First-principles data

| Formula | System | Theory | Remark | Ga(film)–W(electrode) contacts per unit interface area [per nm²] | Shortest Ga(film)–W(electrode) distance [Å] | avg. contact length, film Ga to electrode W [Å] |
|---|---|---|---|---|---|---|
| a shorted capacitor of wurtzite GaN (0001) between W(110) electrodes | 8 cation planes thick, bcc W strained to fit the film, single domain, at the interface that the polarization points toward | r2SCAN+rVV10 | not checked against measurements; an interface reacted; the film reconstructed here | 27.4 | 2.67 | 2.97 |